Simulation summary

Task: estimate the r2SCAN result for CdGeN2 (I-42d, tetragonal).
Answer: shallow-donor binding energy in the hydrogenic effective-mass approximation 15.5 meV, donor Bohr radius 39.8 Å and effective static dielectric constant seen by a point charge 11.7

Q: What does r2SCAN give for CdMg2S5Zn2 (I-4m2, tetragonal)?
A: The shallow-donor binding energy in the hydrogenic effective-mass approximation is 58.6 meV, the donor Bohr radius is 15.9 Å and the effective static dielectric constant seen by a point charge is 7.7.

Q: What does r2SCAN+rVV10 give for BrCd2Cl5Rb2 (Pmc2_1, orthorhombic)?
A: The shallow-donor binding energy in the hydrogenic effective-mass approximation is 85.35 meV, the donor Bohr radius is 9.7 Å and the effective static dielectric constant seen by a point charge is 9.7.

Task: estimate the r2SCAN result for Ge3N8Sn3 (R-3m, rhombohedral).
Answer: shallow-donor binding energy in the hydrogenic effective-mass approximation 8.9 meV, donor Bohr radius 48.9 Å and effective static dielectric constant seen by a point charge 16.7

Task: estimate the r2SCAN result for AlAsSe2Zn2 (C222, orthorhombic).
Answer: shallow-donor binding energy in the hydrogenic effective-mass approximation 19.9 meV, donor Bohr radius 36.0 Å and effective static dielectric constant seen by a point charge 10.0

Q: What does r2SCAN give for Hf2InO12Rb4SnTa (P3m1, trigonal)?
A: The shallow-donor binding energy in the hydrogenic effective-mass approximation is 62.9 meV, the donor Bohr radius is 7.5 Å and the effective static dielectric constant seen by a point charge is 14.7.

Task: estimate the r2SCAN+rVV10 result for CaMgSe2 (R-3m, rhombohedral).
Answer: shallow-donor binding energy in the hydrogenic effective-mass approximation 48.61 meV, donor Bohr radius 11.1 Å and effective static dielectric constant seen by a point charge 13.1

Task: estimate the r2SCAN+rVV10 result for Bi2CdSe4 (Fd-3m, cubic).
Answer: shallow-donor binding energy in the hydrogenic effective-mass approximation 3.4 meV, donor Bohr radius 87.6 Å and effective static dielectric constant seen by a point charge 24.3